Simulation summary

Compound & Symmetry & Case & Functional & Remark & n$_{H}$(295 K) from the magnitude of the mean Hall coefficient [×10²² cm⁻³] & Hall mobility μ$_{H}$ at 295 K per nanometer of mean free path [cm²/(V s)] \\
\hline
YMgCu$_{4}$ & F$\bar{4}$3m, no. 216 & at the r2SCAN equilibrium geometry & r²SCAN + Boltzmann transport with a constant mean free path & this method missed its lab check & 8.07 & 0.587 \\
ZrOs & Pm-3m & r2SCAN structure & HSE06 + Boltzmann transport with a constant mean free path & the same calculation in r2SCAN missed its lab check & 1.46 & 1.78 \\
Al$_{8}$Mo$_{3}$ & C2/m, no. 12 & r²SCAN geometry, b < a < c setting & r²SCAN + Boltzmann transport with a constant mean free path & this method missed its lab check; its Fermi surface is small, so slight doping could change this greatly; it has a gap, or nearly one, in some functional, so may be no metal; the bands' parts of the mean Hall coefficient nearly cancel, so unequal scattering could change even its sign & 0.0480 & 2.87 \\
Pd$_{2}$Sn & Pnma, no. 62 & r²SCAN geometry, b < a < c setting & PBEsol + Boltzmann transport with a constant mean free path & the same calculation in r2SCAN missed its lab check & 6.02 & 0.725 \\
orthorhombic BaNi$_{2}$P$_{4}$ & - & r2SCAN-optimized geometry with lattice parameters a < b < c & LAK + Boltzmann transport with a constant mean free path & the same calculation in r2SCAN missed its lab check & 1.30 & 1.99 \\
ε1-copper germanide & - & geometry optimized at the r²SCAN level, axis convention a < c < b & PBEsol + Boltzmann transport with a constant mean free path & the same calculation in r2SCAN missed its lab check & 4.85 & 1.34 \\
magnesium plumbide & Pnma, no. 62 & r²SCAN geometry, b < a < c setting & r²SCAN + Boltzmann transport with a constant mean free path & this method missed its lab check; the bands' parts of the mean Hall coefficient nearly cancel, so unequal scattering could change even its sign & 1.54 & 1.39 \\
ReGe$_{2}$ & C2/m, no. 12 & structure optimized with r2SCAN, axes chosen so that a > c > b & HSE06 + Boltzmann transport with a constant mean free path & the same calculation in r2SCAN missed its lab check; so anisotropic that a polycrystal's value can lie far from the mean & 0.947 & 1.23 \\
CsCl-type LiHg & Pm$\bar{3}$m, no. 221 & at the r2SCAN equilibrium geometry & HSE06 + Boltzmann transport with a constant mean free path & the same calculation in r2SCAN missed its lab check & 11.0 & 0.623 \\
K$_{2}$Au$_{3}$ & Immm, no. 71 & r2SCAN-optimized geometry with lattice parameters a < b < c & r²SCAN + Boltzmann transport with a constant mean free path & this method missed its lab check; so anisotropic that a polycrystal's value can lie far from the mean & 1.68 & 1.37 \\
La$_{2}$InSi$_{2}$ & Pbam, no. 55 & structure optimized with r2SCAN, axes chosen so that b > a > c & r²SCAN + Boltzmann transport with a constant mean free path & this method missed its lab check; so anisotropic that a polycrystal's value can lie far from the mean & 0.516 & 3.69 \\
Mg2Ni3P & R-3m & r2SCAN structure & PBEsol + Boltzmann transport with a constant mean free path & the same calculation in r2SCAN missed its lab check; so anisotropic that a polycrystal's value can lie far from the mean & 1.89 & 3.20 \\